First-principles data

CH3CH2OH adsorbed on Ru(0001) precovered with 1.9 chd per nm², 1.59 nm² cell, chd: 1,3-cyclohexadiene / r2SCAN+rVV10//rev-vdW-DF2 (remark: the same calculation in rev-vdW-DF2 missed its lab check on clean surfaces; the clean surface's cell may differ in width) / change in adsorbate binding energy from the clean surface (positive = weakened, negative = strengthened) 0.34 eV
the reaction Ti(CH3)2Cp2(g) + 2/3 Si3H8(g) → TiSi2(s) + 4 CH3CCH(g) + 8/3 H2(g) / RPBE//rev-vdW-DF2 (remark: this method missed its lab check, putting depositions too far uphill) / electronic energy change of the reaction, ΔE 4.85 eV / thermodynamic driving force as ΔG of reaction at 200 °C, each gas at 1 bar 0.92 eV / thermodynamic driving force as ΔG of reaction at 300 °C, each gas at 1 bar 0.19 eV / thermodynamic driving force as ΔG of reaction at 400 °C, each gas at 1 bar -0.55 eV